Calculated properties

hydroxylated anatase TiO2(001) surface (4.7 terminal OH/nm²), surface Ti atom (bonded to 5 O, and to N of the adsorbate; 1.5 Å below the adsorbate-free surface's top heavy atom) beside intact adsorbed pyridine, coverage = 0.78/nm2
functional: HSE06 ΔSCF on r²SCAN+rVV10 geometries
remark: the real surface's full reconstruction is left out; its calibration, in a metal, may not carry over; less sure for a transition metal in a compound
Ti 2p3/2 core-level binding energy (CLBE, from the surface's pre-adsorption vacuum level, aligned to one measured peak): 463.70 eV